DFT results

We ran DFT-r2SCAN on Ba3Pt8Zn (space group R3m) and found that its states at the Fermi level per eV per atom of its element (Ba 5d) is 0.12, its states at the Fermi level per eV per atom of its element (Pt 5d) is 0.40 and its states at the Fermi level per eV per atom of its element (Zn 3d) is 0.002.

When TlZr3S (space group Cmcm) is calculated with DFT-r2SCAN, the states at the Fermi level per eV per atom of its element (Zr 4d) is 0.92, the states at the Fermi level per eV per atom of its element (Tl 6s) is 0.018, the states at the Fermi level per eV per atom of its element (Tl 6p) is 0.21 and the states at the Fermi level per eV per atom of its element (S 3p) is 0.048.

We ran DFT-r2SCAN on SnZn5Ag4 (space group Immm) and found that its states at the Fermi level per eV per atom of its element (Ag 4d) is 0.049, its states at the Fermi level per eV per atom of its element (Zn 3d) is 0.006, its states at the Fermi level per eV per atom of its element (Sn 5s) is 0.059 and its states at the Fermi level per eV per atom of its element (Sn 5p) is 0.69.

When YCuBC (space group P4/nmm) is calculated with DFT-r2SCAN, the states at the Fermi level per eV per atom of its element (Y 4d) is 0.30, the states at the Fermi level per eV per atom of its element (Cu 3d) is 0.11, the states at the Fermi level per eV per atom of its element (B 2p) is 0.25 and the states at the Fermi level per eV per atom of its element (C 2p) is 0.14.